* a P vacancy near the interface of HfO2 on In-terminated InP(001), 4.9 Å into the InP from interface 2, the lower cation-terminated (001) face of InP against HfO2, at a site bonded to 4 In: HSE06 (remark: one site in one model; one charge is only metastable; this method missed its lab check) vertical level above valence band of InP (charge -1 to -2) 1.89 eV, relaxation energy after the vertical transition (charge -1 to -2) 0.23 eV, vertical level above valence band of InP (charge -2 to -1) 1.44 eV, relaxation energy after the vertical transition (charge -2 to -1) 0.22 eV, mass-weighted displacement ΔQ between the charge states (-1/-2) 4.0 amu^½ Å
* V_In near the Al2O3/In-terminated InP(001) interface, 1.2 Å into the InP from interface 1, the upper cation-terminated (001) face of InP against Al2O3, at a site bonded to 2 O + 2 P: HSE06 (remark: one site in one model; a metastable level; the defect moves or rebonds away from this site; a charge may be bound only by the small cell; this method missed its lab check) vertical level above valence band of InP (charge +3 to +2) 1.43 eV, relaxation energy after the vertical transition (charge +3 to +2) 0.71 eV, vertical level above valence band of InP (charge +2 to +3) 0.07 eV, relaxation energy after the vertical transition (charge +2 to +3) 0.64 eV, mass-weighted displacement ΔQ between the charge states (+3/+2) 8.5 amu^½ Å